Task: estimate the DFT-r2SCAN result for cubic Al2Au2O5Sr3 (I2_13, cubic).
Answer: density 6.12 g/cm³, energy above competing phases 85 meV/atom and cohesive energy 5.36 eV/atom

Task: estimate the DFT-r2SCAN result for cubic N12P6SZn4 (I-43m, cubic).
Answer: bulk modulus 165 GPa

Q: What does DFT-PBEsol give for the (3 1 0) facet of orthorhombic Bi2GeO5 (Cmc2_1, orthorhombic)?
A: The ionization potential is 6.24 eV.

Task: estimate the DFT-PBEsol result for orthorhombic Ag3Ca3Mg (Cmcm, orthorhombic).
Answer: shear modulus 17 GPa and Young's modulus 44 GPa

Task: estimate the DFT-r2SCAN result for tetragonal BePt4S5 (P-4m2, tetragonal).
Answer: bulk modulus 132 GPa

Task: estimate the DFT-r2SCAN result for tetragonal Ag2BaO4Sr (P4/mmm, tetragonal).
Answer: width of the clear window above the lowest plasmon 0.00 eV, width of the hyperbolic range of photon energy 1.70 eV, chroma C* 30, lightness L* 57, redness a* 16 and yellowness b* 25

Task: estimate the DFT-r2SCAN result for trigonal Cu2LuO4Y (P-3m1, trigonal).
Answer: density 6.34 g/cm³, energy above competing phases 30 meV/atom and cohesive energy 6.03 eV/atom

Task: estimate the DFT-r2SCAN result for monoclinic Pd9Sb3Sr2 (C2/c, monoclinic).
Answer: density 9.24 g/cm³, energy above competing phases -19 meV/atom, cohesive energy 4.09 eV/atom and states at Fermi level 0.45 per eV per atom

Task: estimate the DFT-r2SCAN result for hexagonal BBeCLi2N (P-6m2, hexagonal).
Answer: bulk modulus 140 GPa

Task: estimate the DFT-r2SCAN result for monoclinic Ge5Mg2N8 (P2_1/m, monoclinic).
Answer: energy of formation -0.38 eV per atom

Q: What does r2SCAN+rVV10 give for trigonal Al2GaKP4Sn (P3m1, trigonal)?
A: The density is 3.22 g/cm³, the energy above competing phases is 31 meV/atom and the cohesive energy is 3.80 eV/atom.

Task: estimate the DFT-r2SCAN result for Fe3Pd2 (I4/mmm).
Answer: volume 13.3 Å³ per atom